Computed values

As2S3 [C2/m], Si_As defect (6-fold site), substituted fraction x = 1/12 by r2SCAN+D3(BJ) => lattice constant a 13.25 Å, unit cell dimension b 3.599 Å, c lattice constant 9.073 Å, ⟨d⟩ from the doped site to its 6 NNs 2.327 Å, per-atom volume change ΔV/V_0 -0.748 %
Ge2Ru2Th [I4/mmm], (100) slab, t_film = 4.2 Å by PET-OMat-S (machine-learned potential) => E_surf 1.6 J/m2
orthorhombic GeNi, (001) slab, t_film = 11.5 Å by DFT (LDA) => density of states within about 0.2 eV of the Fermi energy 0.456 states/eV per atom
NbSi2 [P3112], Hf_Nb defect, substituted fraction x = 1/9 by DFT (PBE) => density of states within about 0.4 eV of the Fermi energy 0.302 states/eV per atom
MgCuSn [F-43m], neutral Cu vacancy, 24-atom cell by DFT (PBEsol) => mean outward relaxation of the nearest neighbours around the defect -0.030 Å, largest host-atom relaxation distance 0.158 Å
NaLiCu2O4 [P-1] by GW (G₀W₀@PBE) => calculated electronic band gap 1.9 eV
S4SnZr, ultrathin sheet by DFT (PBEsol) => E_vac − E_CBM 6.3 eV
W2S3Se [P3m1], neutral Se-on-W antisite (next to 6 S), 24-atom cell by hybrid DFT (HSE06) (remark: doubtful) => calculated largest eigenvalue gap in the neighborhood of the Fermi level 0.649 eV
AlBP2, sheet by DFT (PBE) => ionization potential 5.2 eV
ScGaAl6N8 [P1] by DFT (PBEsol) (remark: doubtful) => direction-averaged hole mass m_h (harmonic mean) 2.028 m0
Zn2STe [R3m], neutral S interstitial, 28-atom cell, from the pure elements by DFT (PBE) => ΔE_f 1.0 eV
2H-CSi, (10-10) slab, d_slab = 16.1 Å, hydrogen termination by HSE06@PBE => calculated minimum direct band gap 3.884 eV; vs measured: bulk CSi (3C, F-43m): smallest direct gap 5.8 eV (X5v-X1c critical point transition, assigned with band calculation, reflectivity)
Cd2SeTe2Zn [P3m1] by DFT (PBE) (remark: doubtful: it includes the strain energy of another functional's geometry) => ΔE_f -0.5 eV per atom
marcasite-type RuAs2 [Pnnm], (100) surface, 13.6 Å film by DFT (LDA) (remark: doubtful: it includes the strain energy of another functional's geometry) => E_surf 2.4 J/m2
rock salt ILi, (110) slab, t_film = 6.4 Å by HSE06@PBE => ionization potential 6.2 eV; vs measured: ILi (Fm-3m): ionisation energy 7.3 eV (photoemission threshold)
ordered Zr0.5Ti0.5S [P4mm] by DFT (PBEsol) => density of states within about 0.2 eV of the Fermi energy 0.767 states/eV per atom, ⟨v_F⟩ 4.204 10⁵ m/s, G_Hill 56.61 GPa, Young's modulus E in the Hill approximation 147.3 GPa, stiffness matrix element C11 202.6 GPa, stiffness matrix element C12 130.9 GPa
ordered Cd0.6Hg0.4Se [I-4m2], (100) slab, t_film = 6.5 Å by DFT (LDA) => ionization potential 5.7 eV
HfO8TiZr2 [P2], F_O defect (site 2 of 4), substituted fraction x = 1/32 by SevenNet-l3i5 (machine-learned potential) => substitution energy -0.6 eV
wurtzite MgO [P63mc], (10-10) surface, 8.6 Å film by DFT (LDA) (remark: doubtful: it includes the strain energy of another functional's geometry) => E_surf 1.5 J/m2; vs measured: MgO (Fm-3m): surface energy 1.2 J/m² (experimental)
Ga3K2 [I4/mmm], Hg_Ga defect (4-fold site), 3.33% Hg-doped by DFT (LDA) => lattice constant a 5.984 Å, c lattice constant 14.21 Å, ⟨d⟩ from the doped site to its 4 NNs 2.832 Å, per-atom volume change ΔV/V_0 0.318 %
antimonselite (Sb2Se3), ultrathin sheet, 1-layer-thick film by rev-vdW-DF2 => E_vac − E_CBM 4.6 eV; vs measured: Sb2Se3 (Pnma): electron affinity 4.15 eV
CsI6RbSn [F-43m] by hybrid DFT (HSE06) (remark: doubtful: it includes the strain energy of another functional's geometry) => energy of mixing ΔE_mix (reference states: Cs2SnI6 and Rb2SnI6, both in space group Fm-3m) 0.295 meV per atom
Cd6Te4SSe [Cm] by DFT (PBEsol) => effective mass of electrons 0.06 m0
AsBrW [Pm] by rev-vdW-DF2 => density of states within about 0.4 eV of the Fermi energy 0.456 states/eV per atom
CoFe, slab cut parallel to the (110) plane, thickness of about 10 Å, with substitution of the outermost Fe by Ti by DFT (r2SCAN) (remark: doubtful) => workfunction 4.3 eV
Li12WMoN8 [P-4m2], neutral N vacancy (next to 6 Li and 1 Mo), 44-atom cell by DFT (PBEsol) => mean outward relaxation of the nearest neighbours around the defect 0.095 Å, largest host-atom relaxation distance 0.135 Å
SSeW [P-6m2], Se_W^{×} defect (next to 6 Se), 24-atom supercell, referenced to the pure elements by DFT (LDA) (remark: doubtful: it includes the strain energy of another functional's geometry) => ΔE_f 5.2 eV
Al2As3B3GaN3 [P-62m] by PBE+D3(BJ) => calculated density 3.796 g/cc, mean NN distance 1.882 Å, lattice constant a 5.663 Å, c lattice constant 6.660 Å, average bond length from Ga to its 3 closest atoms 1.931 Å, average bond length from Al to its 3 closest atoms 1.867 Å
WV6N7 [R-3] by r2SCAN+SOC => density of states within about 0.4 eV of the Fermi energy 0.670 states/eV per atom
SeTeW, ultrathin sheet by DFT (PBEsol) (remark: doubtful) => E_vac − E_CBM 3.9 eV
B2 FeTi by DFT (LDA) => density of states within about 0.2 eV of the Fermi energy 0.338 states/eV per atom, ⟨v_F⟩ 3.748 10⁵ m/s
GeSb4Se8Sn, ultrathin sheet by DFT (LDA) (remark: doubtful) => ionization potential 5.5 eV